First-principles data

Formula, Symmetry, Case, Functional, Result
CaZn6Al, P4/mmm, -, r²SCAN, "ħω_p 6.88 eV; vF,rms 9.72 ×10⁵ m/s; ρ0λ product 10.4 ×10⁻¹⁶ Ω m²; ħω_p,min 5.81 eV; max. plasma freq. 7.36 eV; best-axis ρλ 8.95 ×10⁻¹⁶ Ω m²"
MnNi9Cu2, P4/mmm, -, r²SCAN, nearest-neighbour bond length d(Ni–Cu) 2.47 Å; NN Ni–Ni separation 2.47 Å; nearest-neighbour bond length d(Mn–Ni) 2.48 Å
KNa2MgH5, Immm, -, r2SCAN shifted to the HSE06 gap, energy at which direct absorption first reaches 1 per micrometre 5.07 eV; calculated absorption onset energy minus bandgap 1.14 eV; energy at which direct absorption first reaches 10 per micrometre 5.41 eV; 589 nm absorption coefficient due to k-conserving transitions 0.00 per μm; ideal solar conversion efficiency of a 0.5 micron thick PV cell without phonon-assisted absorption 0.0 %
Na2LiInSb2, Ibam, -, r2SCAN+rVV10, occupation n_5s per In atom 1.1; centroid of the occupied In 5s PDOS (E_VBM = 0) -6.05 eV; occupation n_5p per In atom 2.0; occupation n_5s per Sb atom 1.6; centroid of the occupied Sb 5s PDOS (E_VBM = 0) -8.69 eV; occupation n_5p per Sb atom 4.2
CuSnOS, P4/nmm, -, r2SCAN+rVV10, Im ε_inter at ħω = 0.5 eV 5.7; Im ε_inter at ħω = 0.75 eV 6.7; Im ε_inter at ħω = 1 eV 5.1; Im ε_inter at ħω = 1.25 eV 2.9; Im ε_inter at ħω = 1.5 eV 3.4; Im ε_inter at ħω = 2 eV 1.4
W2CoRh5, Amm2, -, r2SCAN + SOC, magnetic anisotropy constant K 0.40 MJ/m³; magnetic anisotropy energy (MAE) 0.27 meV per magnetic atom; spin part of the magnetisation 0.18 T
RbScF4, Cmcm, -, r2SCAN shifted to the HSE06 gap, static index of refraction (electronic only) 1.43; electronic dielectric constant 2.04; refractive index at a wavelength of 589 nm 1.44; Δn (long-wavelength limit) 0.024; double refraction for 589 nm light 0.025; Abbe coefficient 86
FrGd2CuS4, Cmcm, -, r2SCAN+rVV10, magnetic moment 0.00 Bohr magnetons per atom
YPd6Ge, P4/mmm, -, r²SCAN, "ħω_p 3.74 eV; vF,rms 5.46 ×10⁵ m/s; ρ0λ product 21.8 ×10⁻¹⁶ Ω m²; ħω_p,min 3.52 eV; max. plasma freq. 4.15 eV; best-axis ρλ 17.8 ×10⁻¹⁶ Ω m²"
Y2WO4(TeO3)2, C2/c, -, r²SCAN, average Bader volume of Y 12.4 Å^3; average Bader volume of W 9.1 Å^3; average Bader volume of Te 16.3 Å^3; average Bader volume of O 13.3 Å^3
YHfRu2, Fm-3m, -, r²SCAN, E_f -0.55 eV/atom
ordered Li2Sn0.5Si0.5O3, C2, Sn-119 Mossbauer data, r²SCAN, Sn IS vs. CaSnO3 or SnO2 0.17 mm/s; nuclear quadrupole splitting of Sn -0.48 mm/s; Vzz at the Sn nucleus 5.77 ×10²¹ V/m²; asymmetry parameter η of the Sn EFG tensor 0.05
Rh2InAs, P21/c, -, r²SCAN, Rh 4d PDOS at EF (states/eV/Rh atom) 0.44; In 5s PDOS at EF (states/eV/In atom) 0.057; In 5p PDOS at EF (states/eV/In atom) 0.29; As 4s PDOS at EF (states/eV/As atom) 0.041; As 4p PDOS at EF (states/eV/As atom) 0.28
CoZr6N4, Cmcm, -, r²SCAN, stiffness matrix element C11 379 GPa; stiffness matrix element C12 135 GPa; stiffness matrix element C13 99.4 GPa; stiffness matrix element C22 352 GPa; stiffness matrix element C23 119 GPa; stiffness matrix element C33 362 GPa
Y8C4O3, C2/m, -, r²SCAN, compression modulus 122 GPa
Ge2SiSe6, C2/c, -, r2SCAN+rVV10, shear modulus 14.8 GPa; Young's modulus 36.6 GPa; Poisson's ratio (μ) 0.24; crystallographic density Dx 4.48 g/cm3; bulk modulus 22.4 GPa; universal elastic anisotropy index 2.3